Calculated properties

aqueous [PH(O)(OH)-OPH(O)2]⁻, before any attack on the bond shown by the dash | B3LYP-D4/C-PCM | P–O distance to the leaving group: 1.598 Å